DFT results

Ge6SeTe5 (space group Cm), under biaxial strain of +2% in the (001) plane, other dimensions fixed
functional: DFT-r2SCAN
mean nearest-neighbour distance: 2.761 Å
shortest Ge nearest-neighbour distance: 2.589 Å
longest Ge–neighbour distance in the first coordination sphere: 3.417 Å

SnCdSSe (space group P4/mmm)
functional: DFT (LDA)
formation energy from the elements: -0.47 eV per atom